First-principles data

A v_Ac^{0} center in MgAc2O4 in I4/mmm (35-atom cell, from the pure elements) was studied in DFT (r2SCAN), where its defect formation enthalpy ΔHf equals 11.88 eV.

Within DFT (r2SCAN), a Se_Pt^{0} center (site 2 of 2) in Zr2Pt3Se10 in P-3m1 (45-atom cell, from the pure elements) (remark: doubtful: it includes the strain energy of another functional's geometry) is found to have a defect formation enthalpy ΔHf of 2.20 eV.